At the DFT (PBEsol) level, YPtAl (P-62m) shows a mass density of 8.955 g/cc, an avg. NN distance r$_{NN}$ of 2.747 Å and an avg. NN distance at the Pt site (9 neighbors) of 2.817 Å.